DFT results

Nb4ZnAlC2 (P-6m2), N_C defect, 1-in-8 replacement / r²SCAN / density of states within about 0.4 eV of the Fermi energy: 0.435 states/eV per atom